- Ag2BiO3 (Pnn2), electrons: HSE06 + SOC maximum S²σ/τ at room temperature 8.8 ×10¹⁰ W/(m K² s), maximum S²σ/τ at 600 K 13 ×10¹⁰ W/(m K² s), maximum S²σ/τ at 900 K 14 ×10¹⁰ W/(m K² s)